rhombohedral Cd2 S1 Se1 in R-3m, (11-20)-oriented surface, 4.0 Å film by DFT (PBE) -> mean NN distance 2.531 Å, extent of the slab's atomic coordinates along the surface normal 2.520 Å, shortest interatomic distance 2.504 Å
cubic As3 In4 P1 in P-43m, neutral P vacancy, 32-atom cell, from the pure elements by MACE-MPA-0+D3(BJ) (machine-learned potential) -> formation enthalpy 1.63 eV